First-principles data

CsRbV₂N₄ (F4̄3m, #216) by PET-MAD-S 1.6 (machine-learned potential) → minimum optical phonon frequency ω_min at the Γ point (imaginary modes negative) -66.43 1/cm
SrSnF₆ (Fm3̄m, #225) by PET-MAD-S 1.6 (machine-learned potential) → Hill-averaged shear modulus G_H 15.90 GPa, E_Hill 43.30 GPa, c11 134.9 GPa, c12 10.92 GPa, c44 3.17 GPa, isotropic Poisson ratio (VRH) 0.362
WAl₅ (R32, #155) by PBEsol+SOC → DOS within ~0.2 eV of E_F 0.264 states/eV per atom
Zn₃S₂Te (I4̄m2, #119) by DFT (PBEsol) → effective mass of electrons 0.13 m_e
Ag₂HgGeTe₄ (I4̄2m, #121) by PET-OMat-S+D3(BJ) (machine-learned potential) (remark: without LO-TO splitting) → highest optical phonon frequency at Γ 215 1/cm
TaSiGe (P4/nmm, #129) by PET-OMAD-S (machine-learned potential) → bulk modulus B 159 GPa
Y4SeO3F4 (I4mm) by SevenNet-0 (machine-learned potential) → highest phonon frequency at q = 0 for the cell used in the calculation 467.9 1/cm
MgLu₂C₂ (P3̄m1, #164) by PET-OMat-S (machine-learned potential) → minimum optical phonon frequency ω_min at the Γ point (imaginary modes negative) 135.0 1/cm
Al₆ZrSn (Amm2, #38) by PET-OMat-S (machine-learned potential) → bulk modulus B 75 GPa
CuPt₂Si (C2/m, #12) by DFT (PBEsol) → intrinsic resistivity at 300 K 17.1 uOhm cm
Ni₂Ge (P6₃/mmc, #194), +0.5% biaxial strain in the (11-20) plane by DFT (PBEsol) (remark: without LO-TO splitting) → highest optical phonon frequency at Γ 300 1/cm
Be2HgZnSe4 (Cm), +5.4% shear strain between [100] and [010] by HISS → calculated E_g 2.44 eV
Mo₂BGa (P6₃/mmc, #194) by r2SCAN meta-GGA → intrinsic resistivity at 300 K 20.5 uOhm cm
Na₃Au₂Br (P4/mmm, #123) by r2SCAN meta-GGA → formation enthalpy -0.74 eV per atom
Hf₃VP₄ (P3m1, #156) by HSE06 hybrid DFT → DOS within ~0.2 eV of E_F 0.274 states/eV per atom, spin polarization near the Fermi level -6.08 %, maximum site-projected spin moment 2.145 Bohr magnetons
ordered In₀.₅Ga₀.₅Te (R3̄m, #166) by r2SCAN meta-GGA → intrinsic resistivity at 300 K 27.3 uOhm cm
ordered ZnSe₀.₇₅Te₀.₂₅ (Cm, #8) by PBEsol0 → calculated E_g^dir 2.471 eV
NaAgPtBr₆ (P312, #149) by DFT (PBEsol) → bulk modulus B 18 GPa
Ga₂AlAs₃ (I4̄m2, #119), -1% biaxial strain in the (001) plane by DD-RSH-CAM (remark: doubtful: the k-mesh, or the interpolation on it, may be too coarse) → calculated E_g^dir 1.845 eV
CaCu4In (F-43m) by rMS-RPBEl → formation enthalpy -0.15 eV per atom
HfMoSn₂S₈ (C2/m, #12), +1.5% biaxial strain in the (010) plane by r2SCAN+SOC → DOS within ~0.4 eV of E_F 0.433 states/eV per atom, total energy per atom referenced to zero strain 2.957 meV per atom, mean biaxial stress (tension positive) 1.370 GPa
TeSe₃O₈ (C2, #5) by r2SCAN+D3(BJ)-ATM (remark: doubtful) → effective mass of electrons 1.97 m_e
Mn₄HgSTe₄ (R3m, #160) by HSE06 hybrid DFT (remark: not the ground state) → magnetization M 2.00 μB per atom
WTiS₂Se₂ (P6̄m2, #187), on the lattice of WNbS2Se2 by BEEF-vdW (remark: doubtful: so small a gap may close between the k-points) → calculated E_g 0.02 eV